First-principles data

Formula; Space group; Case; experiment; Theory; Remark; Result
Ca5OTe4; I4/mmm; -; -; SevenNet-l3i5 (machine-learned potential); -; mean atomic volume 29.8 Å^3/atom
stannite Cu2HgGeS4; -; +0.75% biaxial strain in the (001) plane; -; DFT-r2SCAN; -; lowest zone-centre optic mode frequency (negative when imaginary) 44.17 cm^-1
rhombohedral AgCrS2; #166; -; -; DFT-PBEsol; -; electron effective mass 0.53 m_e
tetragonal MnPdPt3Ni3; #99; -; -; SevenNet-l3i5 (machine-learned potential); -; ΔE_f -0.04 eV atom⁻¹
CuAu-ordered Al0.5Ga0.5As; -; -; -; DFT-PBE; -; mean atomic volume 23.7 Å^3/atom
orthorhombic Ba3HfSn2S9; #65; on the lattice of Pb3HfSn2S9; -; DFT-r2SCAN; doubtful; density of states N(E) averaged over approximately E_F ± 0.4 eV 0.179 states/eV per atom
tetragonal KHF2; #140; -; -; DFT-PBE; -; electron effective mass 0.57 m_e
rhombohedral LiPF6; #148; -; -; GW (G₀W₀@PBEsol); -; calculated VBM–CBM gap 12.72 eV
ZnCdGaIn3O8; R3m; -; -; r2SCAN+D3(BJ); doubtful; directional harmonic mean hole mass ⟨1/m_h*⟩⁻¹ 1.589 m_e
alpha-CsPbBr3; -; -1.5% uniaxial strain along [110]; -; DFT-r2SCAN; without LO-TO splitting; highest optical phonon frequency at Γ 96 cm^-1
orthorhombic Ba2RhCrO5; #69; -; -; PBE+U; -; mean atomic volume 15.5 Å^3/atom
Zn2SnGeO6; C2/m; -; -; DFT-r2SCAN; -; mean atomic volume 11.4 Å^3/atom
orthorhombic Pb2O3; #63; +2% uniaxial strain along [100]; -; PBE0@PBE; -; calculated VBM–CBM gap 2.23 eV
ZrGeO4; Cmmm; -; -; DFT-PBEsol; -; "lattice parameter a 6.537 Å; lattice constant b 6.678 Å; lattice parameter c 3.060 Å; density 5.664 g/cc; average nearest-neighbor distance 1.942 Å; shortest Zr nearest-neighbour distance 2.059 Å"
orthorhombic LaY2AlO6; #31; -; -; MACE-MPA-0 (machine-learned potential); -; mean atomic volume 14.4 Å^3/atom
InP; -; +1% biaxial strain in the (001) plane; unstrained InP (sphalerite, F-43m): band gap 1.35 eV (at Γ); LDA+SOC; doubtful: the gap is so narrow that the bands may be crossed or inverted; calculated E_g^dir 0.082 eV
Th2CeO6; Immm; +0.8% uniaxial strain along [001]; -; r2SCANh; -; calculated VBM–CBM gap 3.02 eV
trigonal ordered Si0.5Ge0.25Sn0.25; #156; -0.8% uniaxial strain along [11-20]; -; PET-MAD-S 1.6 (machine-learned potential); -; "strain energy per atom 0.566 meV atom⁻¹; uniaxial normal stress (compression negative) -0.864 GPa"
NiGa2O4; I4/mmm; -; -; DFT-PBEsol; -; "density of states N(E) averaged over approximately E_F ± 0.2 eV 0.324 states/eV per atom; spin polarization near the Fermi level 3.05 %; maximum spin magnetic moment on a single atom 0.266 μB"
cubic NaPdIn; #216; at 1.5 GPa; -; DFT-PBE; -; "lattice parameter a 6.499 Å; density 5.910 g/cc; average nearest-neighbor distance 2.814 Å; average nearest-neighbor distance at the 4-coordinate Na site 2.814 Å"
rhombohedral PtPdCo4; #166; -; -; RPBE; -; "density of states N(E) averaged over approximately E_F ± 0.2 eV 1.101 states/eV per atom; spin polarization near the Fermi level -66.33 %; maximum spin magnetic moment on a single atom 1.929 μB"
MoCoP2; P-3m1; -; -; DFT-r2SCAN; -; "density of states N(E) averaged over approximately E_F ± 0.2 eV 0.523 states/eV per atom; average electron speed at the Fermi level 4.112 10⁵ m/s"
VNbS4; -; 2D sheet, +2% biaxial strain in its plane; -; DFT-PBEsol; doubtful; work function φ 5.97 eV
Sn2GeSiO8; P2/m; -; -; DFT-HSE06; -; calculated VBM–CBM gap 3.47 eV
TaNbN2; Pmma; -1% uniaxial strain along [010]; -; DFT-PBE; -; "density of states N(E) averaged over approximately E_F ± 0.2 eV 0.184 states/eV per atom; strain energy per atom 1.855 meV atom⁻¹; uniaxial normal stress (compression negative) -5.204 GPa"
Ni8CAs; P4/mmm; -; -; MACE-MPA-0 (machine-learned potential); -; lowest zone-centre optic mode frequency (negative when imaginary) -230.7 cm^-1
TiF3; -; sheet, +2% biaxial strain in its plane; -; WC; -; work function φ 4.74 eV
rhombohedral Ti2RuFeO6; #146; -; -; DFT-PBE; -; "density 5.525 g/cc; average nearest-neighbor distance 1.955 Å; lattice parameter a 5.040 Å; lattice parameter c 14.29 Å; average nearest-neighbor distance at the 6-coordinate Ti site 2.026 Å"
tetragonal GeBi2Te4; #119; -; -; DFT-PBE; -; lowest zone-centre optic mode frequency (negative when imaginary) -95.67 cm^-1
trigonal ordered In0.5Sc0.5N; #156; +2% uniaxial strain along [1-100]; -; GLLB-SC; -; electron effective mass 0.22 m_e
bcc Bi; -; at 0.5 GPa; -; SCAN; -; "density of states at the Fermi level 0.619 states/eV per atom; average electron speed at the Fermi level 14.12 10⁵ m/s"
Ru3Pt; Pm-3m; -; -; DFT-PBEsol; -; "density 15.09 g/cc; average nearest-neighbor distance 2.686 Å; lattice parameter a 3.799 Å; average nearest-neighbor distance at the 12-coordinate Ru site 2.686 Å"